DFT results

compound  symmetry  method  CBM effective mass [m_e]
NaTlInCl3  No. 11  r²SCAN+rVV10  0.29
TlMn(SeO4)2  No. 12  r²SCAN  2.60
Cu2MgCr4S8  R-3m  r²SCAN  0.78
C14H10ClN3O4  No. 2  r²SCAN+rVV10  26.00
C4H10CdN6OS2  No. 13  r²SCAN+rVV10  6.00
MgNiPdF6  No. 102  r²SCAN+U  10.00
chalcopyrite silver aluminum sulfide  -  r²SCAN  0.25
Pb2Ge(SeO3)4  No. 14  r²SCAN  1.20
Mn2Hf3S8  C2/m  r²SCAN  0.73
Ca4Al2Si2O11  No. 5  r²SCAN  0.53
Cs2RbInCl4  No. 10  r²SCAN+rVV10  0.72
RbNaTl2Br8  No. 82  r²SCAN+rVV10  0.49
yellow thallium iodide  -  r²SCAN+rVV10  0.28
C12H6Cl4  No. 15  r²SCAN+rVV10  1.90
Zr2NiRuBi2  No. 122  r²SCAN  0.73
Li2Mg2(SO4)3  No. 60  r²SCAN  0.58
GaGeSe  No. 166  r²SCAN+rVV10  0.11
K2NaAsO4  No. 11  r²SCAN  0.48
C5H6N6S4  No. 2  r²SCAN+rVV10  4.80
Cs2CrSe2S  No. 15  r²SCAN+rVV10  2.50
LaYCrN4  No. 11  r²SCAN  1.80
Ba3SmInS6  No. 167  r²SCAN+rVV10  0.63
BaSr(SO4)2  P-3m1  r²SCAN  0.70
Ca2Cr2O5  Ima2  r²SCAN+U  2.70
Tl2GeBrCl3  No. 107  r²SCAN+rVV10  0.31
Lu2(CN2)3  R-3c  r²SCAN  2.10
K3NdTb2Te6  No. 12  r²SCAN+rVV10  0.48
CIPS (CIPS)  -  r²SCAN+rVV10  0.36
LiTl2NpSe4  No. 10  r²SCAN+rVV10  1.30
C11H12O2S2  No. 4  r²SCAN+rVV10  3.60
Li2BaP2O7  C2/c  r²SCAN  0.54
Tl2MgBrCl3  Immm  r²SCAN+rVV10  0.61